Simulation summary

At the PBEsol level, RaPo in Pm-3m shows a G-modulus of 16 GPa and a Young modulus of 41 GPa.
According to r²SCAN, V3Ru5CuGe in R3m has a G-modulus of 117 GPa and a Young modulus of 307 GPa.
According to r²SCAN+rVV10, Ta5Se8 in P63/mmc has a G-modulus of 62 GPa and a Young modulus of 152 GPa.
At the r²SCAN level, Pb2HfGeO6 in R3m shows a G-modulus of 76 GPa and a Young modulus of 198 GPa.
According to r²SCAN, Ni2FeS3 in Pnma has a G-modulus of 43 GPa and a Young modulus of 113 GPa.
According to r²SCAN+rVV10, CaCdO2 in R-3m has a G-modulus of 62 GPa and a Young modulus of 162 GPa.
According to r²SCAN+rVV10, Sc2Ni2SnTe in P-4m2 has a G-modulus of 72 GPa and a Young modulus of 177 GPa.
According to r²SCAN, Bi13O20 in I23 has a G-modulus of 33 GPa and a Young modulus of 83 GPa.
At the r²SCAN level, Zr5N4 in Cmmm shows a G-modulus of 106 GPa and a Young modulus of 274 GPa.
According to r²SCAN, TmFe6Al6 in Immm has a G-modulus of 89 GPa and a Young modulus of 214 GPa.
At the r²SCAN level, Be2SiC2 in P-4m2 shows a G-modulus of 232 GPa and a Young modulus of 513 GPa.
At the r²SCAN level, AlB2-type MnB2 in P6/mmm shows a G-modulus of 165.7 GPa and a Young modulus of 388 GPa.